Computed values

an O vacancy with 2 N in place of 2 O beside it near the interface of amorphous HfO2 on monolayer MoS2 (a-HfO2 side of interface 1, d = 1.1 Å) was studied in TASK (remark: one site in one model; shallow levels aren't counted; involves a charge at which two N have bonded as N2 or its anion; the defect moves or rebonds away from this site; includes a wider rearrangement of the stack), where its stable defect charge at EF = EV of 1L-MoS2 equals 6 e and its equilibrium charge state (EF at the 1L-MoS2 CBM) equals 0.00 e.

a V_S–2F complex near the a-Al2O3/monolayer MoS2 interface (at a depth of 1.5 Å in single-layer MoS2 from interface 1) was studied in HISS (remark: one site in one model; shallow levels aren't counted; includes a wider rearrangement of the stack; its depth differs with its charge), where its stable defect charge at EF = EV of 1L-MoS2 equals 0.00 e and its equilibrium charge state (EF at the 1L-MoS2 CBM) equals -1 e.